DFT results

CoRhAl (space group P3m1) by DFT-r2SCAN (remark: doubtful) -> bulk elastic modulus 159 GPa
MgHg2ZnO4 (space group Pmm2) by rev-vdW-DF2 -> heat of formation -1.10 eV atom⁻¹
HgPb4S5 (space group R-3m) by r2SCANh -> calculated minimum direct band gap 1.196 eV
SnGeGa4Se8 (space group R3m) by MACE-MPA-0 (machine-learned potential) -> mean atomic volume 25.6 Å3/atom